Simulation summary

Calculations on nickel replacing tin (NiSn) in Zn2SnO4 (zinc orthostannate) (#91) with HSE06 yield a minimum Ni–O interatomic distance in charge state +2 of 1.86 Å, an off-centre displacement of the Ni atom at charge +2 of 0.21 Å, a minimum Ni–O interatomic distance in charge state 0 of 1.88 Å, an off-centre displacement of the Ni atom at charge 0 of 0.07 Å, a minimum Ni–O interatomic distance in charge state -1 of 1.90 Å and an off-centre displacement of the Ni atom at charge -1 of 0.04 Å.